Simulation summary

According to r2SCAN, Mo₄NbB₅ [#88] has a mean atomic volume of 10.5 Å^3/atom.
According to r2SCAN, IrY₂Ge [#11] has a mean atomic volume of 22.4 Å^3/atom.
At the r2SCAN level, GaCo₃₅ScY₁₁B₂₄ [#8] shows a mean atomic volume of 10.8 Å^3/atom.
According to r2SCAN, Hf₂YN₂ [#166] has a mean atomic volume of 15.1 Å^3/atom.